Simulation summary

Sc5SiS5 (C2/m), neutral Sc vacancy (site 3 of 3), 44-atom cell
functional: vdW-DF3-opt1
density of states within about 0.4 eV of the Fermi energy: 0.176 states/eV per atom